Calculated properties

modified-fluorite ruthenia; optB88-vdW; μ_spin(Ru): 0.00 Bohr magnetons
9R-BaRuO3 (space group R-3m); r2SCAN+rVV10; μ_spin(Ru): 0.85 Bohr magnetons
B2 RuGa; vdW-DF3-opt2; μ_spin(Ru): 0.00 Bohr magnetons